Computed values

Crystal; Space group; Case; Functional; Remark; Result
Si (silicon); -; substitutional Co dopant (Co_{Si}), charge -1, spin 1, about Cs symmetry, nucleus: Si with 4 Si at 2.34 to 2.36 Å, 3.9 Å from the atom with the most spin; DD-PBE0 on HSE06 geometries; -; net spin on the atom (in its Voronoi cell) 0.024 electrons
gaseous OF2⁻; -; doublet, much stretched, anion of: oxygen difluoride; ωB97X-D3(BJ); -; zero-point energy 0.089 eV
H at an interstitial site in amorphous In-Zn oxide (In:Zn = 1:3 at. ratio); -; site-averaged, Fermi level at the conduction band minimum (n-type limit), ½H2 reference; DD-PBE0; "a learned potential made the glass; not checked against measurements"; formation energy (charge +1) -0.53 eV
an adlayer of NH2 on Si-terminated tetragonal MoSi2(112); -; 1.24 nm² cell; rev-vdW-DF2; not checked against measurements; mean formation energy per adsorbate (0.8 per nm², against NH3(g) and H2(g)) -1.00 eV
GaP (gallium phosphide); -; pair made of an interstitial H atom and an interstitial H atom (H_{i}–H_{i}), energetically preferred configuration in each charge state; HSE06; not checked against measurements; "change in formation energy at a hydrostatic volume change of -1.5% (charge 0) 48 meV; change in formation energy at a hydrostatic volume change of +1.5% (charge 0) -46 meV; change in formation energy at -2% biaxial strain in the (001) plane in the most favourable orientation (charge 0) 71 meV; change in formation energy at +2% biaxial strain in the (001) plane in the most favourable orientation (charge 0) -81 meV; change in formation energy at -1% strain under uniaxial stress along [110] in the most favourable orientation (charge 0) 16 meV; change in formation energy at +1% strain under uniaxial stress along [110] in the most favourable orientation (charge 0) -22 meV"
B substituting for Si at the (131) twin boundary in C54 TiSi2; -; substituting on the most compressed Si site, one solute atom per 0.73 nm², with a the shortest axis and c the longest; r2SCAN; "not checked against measurements; the solute relaxes over 1 Å off that site"; segregation energy from a substitutional site in bulk TiSi2 (negative if bound) -0.80 eV
thermal atomic layer deposition of ruthenium on the Ru(0001) surface with Ru(tmm)(CO)3 followed by O2 and then CH3OH; -; doses: 10 Pa for 2 s then 100 Pa for 10 s then 100 Pa for 10 s, with 5 s purges, tmm: trimethylenemethane; a mean-field microkinetic model on r²SCAN+rVV10//rev-vdW-DF2 (worse than guessing on published processes); "this model missed its lab check; the model has no sink for the precursor's carbon, so any that stays limits growth"; lowest temperature of the ALD window (scanned from 50 to 400 °C) 100 °C
gas-phase reaction LaCp2(OSiMe3) → LaCp2 + OSiMe3; -; -; a collision-limit estimate on CCSD(T)//PBE0-D3(BJ); "not checked against measurements; a large T1 diagnostic"; "log10 of an upper bound on the high-pressure rate constant in s⁻¹ (200 °C) -43.5; log10 of an upper bound on the high-pressure rate constant in s⁻¹ (300 °C) -32.7; log10 of an upper bound on the high-pressure rate constant in s⁻¹ (400 °C) -25.1"
Ge-alloyed polar Pca2₁ Hf0.5Zr0.5O2 with Ge on 6.25% of cation sites; -; (111) thin film, in-plane biaxial strain 0%, one Hf15Zr15Ge2O64 quasirandom supercell, homogeneous ferroelectric switching along the polar/spacer layer-exchange path; r2SCAN; "not checked against measurements; another path to the same state is lower"; switching barrier 31.2 meV per formula unit
In-Ga-Zn oxide (amorphous, 2:1:2 metal atomic ratio); -; O atom (bonded to 1 In and 2 Ga at 1.81 to 2.08 Å), defect-free, melt-quenched sample 3; LAK on r²SCAN geometries; "such values missed their lab check; a learned potential made the glass"; quadrupole coupling C_Q of ¹⁷O 4.91 MHz
scission of surface-bound CH2NH2 into surface-bound CH2 and NH2 on the Al/Sc termination of Al3Sc(111); -; -; harmonic transition-state theory on rev-vdW-DF2; this method missed its lab check on barriers; "log10 of the forward rate constant in s⁻¹ (200 °C) 1.8; log10 of the forward rate constant in s⁻¹ (300 °C) 3.8; log10 of the forward rate constant in s⁻¹ (400 °C) 5.2; log10 of the backward rate constant in s⁻¹ (300 °C, per site at unit coverages) -6.2"
theta-copper dialuminide; I4/mcm, No. 140; substitutional Rh impurity at the Cu site (Rh_{Cu}); PBEsol; not checked against measurements; "relaxation volume 2.9 Å³; slope of the formation energy with tensile biaxial strain in the (001) plane -21 meV/%; slope of the formation energy with tensile strain under uniaxial stress along [100] -7 meV/%"
monoclinic ZrO2; P21/c; vacancy of O, on the O site with 4 Zr neighbours at a mean 2.21 Å, net spin 1 μB at charge +1 and 0 μB at charge 0, in a metastable form at charge +1; HSE06; such energies were too low in their lab check; "vertical emission energy if radiative (electron capture at charge +1) 0.71 eV; vertical photoionization energy (electron release from charge 0) 2.50 eV"
borophosphosilicate glass (Si28B6P4O75, B:P:Si = 3:2:14); -; reaction P-O + H2 → P-H + H-O of one molecule with one P-O bond, at one 1.58 Å bond picked for a low transition state, with the attacked P bonded to 4 O, and the leaving O to 1 P and 1 Si at an angle of 122° to the bond, before the molecule comes; r²SCAN+rVV10; the glass is a bond-switching model; "Bader charge of the attacked P 3.74 e; Bader charge of the leaving O -1.59 e"
peroxide defect formed by hole self-trapping (charge state +2) in amorphous In-Ga-Zn-O (In:Ga:Zn = 4:2:3); -; -; HSE06; "a learned potential made the glass; not checked against measurements, and a related check on crystals missed"; "standard deviation over sites at the top of the valence band of the transition level (+2/0) 0.19 eV; standard deviation over sites at the top of the valence band of the transition level above valence band (+2/0) 0.18 eV"
amorphous InGaZnO4 of low density (5.24 g/cm³); -; "In atom (with a share of the trapped electrons; neighbours O at 2.08, 2.30, 2.40 and 2.42 Å; nearest metal Zn at 2.78 Å; 4.0 Å from the defect) at interstitial H (charge -1; as a hydroxyl; nearest metals Ga at 2.4 Å, Zn at 2.5 Å, Ga at 2.6 Å, Zn at 2.6 Å and Zn at 3.0 Å)"; r2SCAN; "not checked against measurements; a learned potential made the glass; metals trap two of the electrons, and in HSE06 such forms are almost never as stable as charge +1; includes a lasting rearrangement of the glass; without the cell's charged background, about 0.2 eV higher per unit of positive charge; with the core hole its sign may differ"; "initial-state In 1s binding-energy shift (relative to its element's mean in the defect-free film) 0.40 eV; initial-state In 1s binding-energy shift (relative to the same atom without the defect) 0.37 eV"
rutile GeO2; P42/mnm; N on O's site next to interstitial H, charge +1, spin 1/2, about Cs symmetry, nucleus: O with 3 Ge at 1.88 to 1.91 Å, 2.68 Å from the atom with the most spin, mean of 2 alike; r²SCAN on HSE06 geometries; in a test radical the isotropic part was over 25% off the all-electron value; "isotropic ¹⁷O hyperfine coupling a -1.95 MHz; axial ¹⁷O hyperfine coupling b (A∥ = a + 2b) -3.02 MHz"
NiAl (nickel monoaluminide); Pm-3m, No. 221; [1-10]-oriented step edge on the (110) face, single-height unreconstructed steps separated by 14.3 Å terraces on (5 5 -1), energetically preferred edge termination in PBEsol at the centre of the chemical potential window, lowest coordination number 7 on Al, surplus of 0.5 Al atoms per period with respect to bulk and terraces, averaged over Ni sites having 10 neighbours out to 2.98 Å; PBEsol; -; "outward displacement from the bulk site (normal to the vicinal surface) -0.11 Å; mean change in its bond lengths from the bulk -1.4 %; centre of its occupied d states (relative to the Fermi level) -1.97 eV"
organosilicate glass (SiCOH) with one methyl group to three Si (modelled as Si30C10O55H30); -; one NO molecule; r²SCAN+rVV10; "not checked against measurements; the glass is a bond-switching model; the search can miss sites where the gas takes an electron or reacts; in some cells a lower site may be missing"; "solution energy at the lowest site (from the free gas, negative if bound, median over 5 cells) -0.29 eV; solution energy at the lowest site with zero-point energy (from the free gas, negative if bound, median over 5 cells) -0.27 eV"
wurtzite ZnO; P63mc; As on O's site, charge -1, no free-carrier scattering, 1e20 defects/cm³, averaged over directions; r²SCAN + T-matrix and Boltzmann transport; "this method missed its lab check on dopants that give free carriers; the defect's scattering is probably a little low"; "lattice thermal conductivity at 200 K 40.2 W/(m K); lattice thermal conductivity at 400 K 21.6 W/(m K); lattice thermal conductivity at 600 K 14.6 W/(m K)"
amorphous In-Ga-Zn oxide (In:Ga:Zn = 1:1:4); -; Ga atom (bonded to 4 O at 1.82 to 1.87 Å), defect-free, quenched sample 1; r2SCAN; "such values missed their lab check; a learned potential made the glass"; "quadrupole coupling C_Q of ⁷¹Ga -9.2 MHz; field-gradient asymmetry η 0.82"
HCl/InP(100)-(2×2), P dimers with one H apiece; -; coverage 0.72 × 10¹⁴ cm⁻², molecular state; HSE06-D3//r²SCAN+rVV10; not checked against measurements; adsorption energy (negative if bound) -0.44 eV
a-Al2O3 with a surface OH coverage of 7.2 per nm²; -; "reaction [C4H9O3P]H* + Hf(NMe2)4 → [C4H9O3P]Hf(NMe2)3* + HNMe2 (Hf(NMe2)4 = tetrakis(dimethylamido)hafnium) at a full inhibitor layer of butylphosphonic acid (bound by BuPO3H2 + OH* → PC4H10O3* + H2O; 5.4 per nm²), less one molecule per cell,, slab cell with a surface area of 1.11 nm²"; r²SCAN+rVV10; "not checked against measurements; one patch of a glass that a learned potential made; the reference layer relaxed to a lower form; the slab has a lower form"; "reaction energy (from the separated reactants to the adsorbed products) -2.22 eV; reaction energy (from the separated reactants to the separated products) -1.92 eV"
SiHF3 on Si-terminated NbSi2(10-12); -; -; r²SCAN+rVV10//rev-vdW-DF2; "the same calculation in rev-vdW-DF2 missed its lab check; some starts fell apart, so it may be short-lived"; "adsorption energy (negative if bound) -0.26 eV; formation energy (against HF(g), SiH4(g) and H2(g)) -4.41 eV"
5-layer stack of WSe2 in AbA BcB CaC BcB CbC stacking; -; bottom-up stacking notation, uppercase anions; rev-vdW-DF2; not checked against measurements; "lattice constant (fixed at the lone layer's) 3.299 Å; interlayer binding energy (per interface) 22.64 meV/Å²; electrostatic potential step (vacuum above minus below) -53.4 mV; out-of-plane 2D polarization (positive upward) -0.473 pC/m"
amorphous HfO2 surface at a coverage of 6.7 OH per nm²; -; intact adsorbed MeOH, surface concentration Γ = 0.84 nm⁻²; r²SCAN on r²SCAN+rVV10 geometries; one small patch, and a learned potential made the glass; shift of the vacuum level by the adsorbate (relative to the adsorbate-free surface) -0.29 eV
interstitial-type H defect near the boundary of non-crystalline Al2O3 on non-crystalline In3GaZn2O8; -; z = 3.2 Å into a-Al2O3 (z = 0 at interface 1), nearest bonded atoms 1 O at q = +1 and 3 Al at q = -1, ε_F = ε_VBM of a-In3GaZn2O8, μ set by molecular H2; HSE06; "one site in one model; not checked against measurements"; "formation energy (charge +1) -2.81 eV; formation energy (charge 0) 2.58 eV; formation energy (charge -1) 4.81 eV"
H2S adsorbed at the bare (110) facet of RuAl; -; coverage 1.00 × 10¹⁴ cm⁻², molecular state; vdW-DF2; "the same calculation in r2SCAN+rVV10 missed its lab check; at best metastable, as a reacted form is lower in r2SCAN+rVV10"; adsorption energy (negative if bound) -0.39 eV
solid Ga(acac)(Me)2; -; molecular crystal, space group P-1, 2 formula units per primitive cell, hypothetical packing copied from the In analogue; rev-vdW-DF2; "this method missed its lab check on differences between like compounds; melting and decomposition are ignored; this method overstates metal-organics' vapor pressures, on average over tenfold; this functional's sublimation energies depend on the pseudopotentials"; "log10 of the vapor pressure in Pa (-50 °C) -1.0; log10 of the vapor pressure in Pa (0 °C) 2.2; log10 of the vapor pressure in Pa (25 °C) 3.4; log10 of the vapor pressure in Pa (50 °C) 4.4; sublimation temperature at a vapor pressure of 1 Torr 271 K"
O-covered Ir(111) (0.25 ML, fcc sites, 2×2); -; "C atom (in C4F5; bonded to 2 F and C, and to Ir of the surface) of reacted hexafluorobutadiene (split into F (on Ir) and C4F5 (on Ir and O)), surface concentration Γ = 0.98 nm⁻²"; r²SCAN ΔSCF on r²SCAN+rVV10 geometries; "not checked against measurements; other products may be lower"; "core-level C 1s binding-energy shift (relative to C bonded to 2 F and C in gaseous C4F6, after adding the adsorbate-free surface's work function) -3.08 eV; initial-state part of the C 1s shift (relative to C bonded to 2 F and C in gaseous C4F6, after adding the adsorbate-free surface's work function) -0.15 eV; final-state (screening) part of the C 1s shift (relative to C bonded to 2 F and C in gaseous C4F6, after adding the adsorbate-free surface's work function) -2.93 eV"
cleavage of the Si–Si bond in the Si cluster model Si(SiH3)F2-SiH3 by aqueous H2F3⁻; -; 3 additional explicit water molecules, 1 M etchant, associative mechanism; r²SCAN-D4/SMD//B3LYP-D4; this method missed its lab check; "Gibbs energy of the reactant complex relative to the separated reactants (25 °C) 15.6 kJ/mol; Gibbs energy of the first intermediate relative to the separated reactants (adduct, 25 °C) -7.4 kJ/mol; Gibbs energy of the second intermediate relative to the separated reactants (with the bond broken and a new group on the center, 25 °C) 55.4 kJ/mol; Gibbs energy of the third transition state relative to the separated reactants (Si-F forms and 3 H transfers, 25 °C) 47.4 kJ/mol; Gibbs energy of the product complex relative to the separated reactants (25 °C) -127.5 kJ/mol"
Mo (molybdenum); Im-3m, No. 229; substitutional S dopant (S_{Mo}); RPBE; not checked against measurements; formation energy relative to that of S's most stable site 0.00 eV